Calculated properties

DFT-PBEsol gives the band of the wag of GeH2 bonded to Ge (mixed with the wag of H bonded to Ge and Si; the higher in wavenumber of 2 such; one mode per cell) at the reacting site after the step Ge2H6(g) → Ge2H5* + H* (at the two atoms of one dimer (bare Ge and bare Ge)) on pristine Si(001)(2×1) (cell area 2.4 nm²) (remark: the product may have lower forms) a harmonic vibrational wavenumber ν̃ of 703 cm^-1.